DFT results

PBEsol+DMFT gives MgVO2 (space group I4_1/amd, No. 141) a maximum long-time d-shell magnetic moment in the paramagnetic phase of 2.890 μB and a maximum short-time (τ = 0) d-shell moment of 2.968 μB.
r²SCAN predicts that Zr substituting for Nb in Ba3SrNb2O9 (space group P-3m1) (1 in 4) has an a-axis lattice constant of 5.982 angstrom, a lattice constant c of 7.692 angstrom, an average bond length at the dopant site (3 nearest neighbors) of 2.047 angstrom and a volumetric strain based on volume per atom of 1.422 %.
r²SCAN gives a Cd-on-vanadium substitution (Cd_V) in V2SiO5 (space group I4_1/amd, No. 141) (site fraction 1/8) an energy of substitution of 3.14 eV.
optPBE-vdW predicts that Zr2InAl (space group I4/mmm) (remark: doubtful: it includes the strain energy of another functional's geometry) has an enthalpy of formation of -0.35 eV/atom.
r²SCAN predicts that a Bi-on-Cd substitution (Bi_Cd) in Mg2CdZnS4 (space group I-42m, No. 121) (site fraction 1/4) (remark: doubtful: the moment doesn't fit the electron count, so bands are partly filled on this k-mesh) has a net spin magnetic moment per cell of 0.704 μB and a largest local magnetic moment (spin contribution) of 0.222 μB.
HSE06 gives the (10-10) surface of MgScS2 (space group R-3m) (10.4 Å film) a density of states within about 0.2 eV of the Fermi energy of 0.196 states/eV per atom.
LDA gives 6H-BaFeO3 (space group P6_3/mmc, No. 194) a density of states within about 0.4 eV of the Fermi energy of 0.255 states/eV per atom, a spin polarization P close to the Fermi level of -58.98 % and a largest local magnetic moment (spin contribution) of 3.527 μB.
PBEsol+DMFT gives Sn substituting for Mo in Ba2YMoO6 (space group Fm-3m) (1 in 4) a maximum long-time d-shell magnetic moment in the paramagnetic phase of 0.520 μB and a maximum short-time (τ = 0) d-shell moment of 1.589 μB.